optB88-vdW predicts that Li (space group Im-3m, no. 229) has a longitudinal sound velocity of 5.88 km s⁻¹, a transverse sound velocity of 2.79 km s⁻¹ and a Θ_D of 301 K. As measured, it has a longitudinal speed of sound of 6.033 km/s, a transverse speed of sound of 2.8 km/s and a Debye temperature of 344 K (bcc).
vdW-DF3-opt2 predicts that LaAuSb2 (space group P4/nmm, no. 129) has a longitudinal sound velocity of 3.44 km s⁻¹, a transverse sound velocity of 1.78 km s⁻¹ and a Θ_D of 199 K.